HSE03 gives SnC (P63mc) (started as P63mc) a computed minimum direct band gap of 1.453 eV.